Ra2CdAs2 (Cmc21) was studied in r2SCAN+rVV10, where its V/N equals 34.6 Å^3/atom. Within DFT-r2SCAN, UPd2P2 (P-3m1) is found to have a V/N of 17.8 Å^3/atom. Within DFT-HSE06, ZnMnAl$_{4}$Se$_{8}$ (#81) is found to have a calculated electronic band gap of 3.32 eV. KCuZrS$_{3}$ (#63) was studied in DFT-r2SCAN, where its mean Bader charge on potassium atoms equals 0.84 e, its mean Bader charge on copper atoms equals 0.45 e, its mean Bader charge on zirconium atoms equals 2.17 e and its mean Bader charge on sulfur atoms equals -1.15 e.